crystal  space group  system  theory  result  lab value
hexagonal La₂SSe₂  #187  -  r2SCAN  softest optical mode frequency at q = 0 (negative if unstable) -46.00 cm-1  -
orthorhombic Sb₂S₃  #62  -1.5% [010] uniaxial strain  PBE0  calculated minimum vertical band gap 2.406 eV  unstrained Sb2S3 (Pnma): smallest direct gap 1.72 eV (single crystal, optical absorption)